{"formula": "IrPtGeSi", "sg": "Pmn21", "case": "(010) surface, 11.0 Å film", "xc": "r2SCAN", "surface energy [J/m2]": 2.08}